Computed values

SrCuGaP2 (space group No. 119)
functional: rev-vdW-DF2
formation energy: -0.58 eV per atom

MgSn2O5 (space group No. 63)
functional: GGA-PBE
formation energy: -1.89 eV per atom